Computed values

Task: estimate the DFT-HSE06 result for KRhO2 (R3m).
Answer: computed band gap 3.33 eV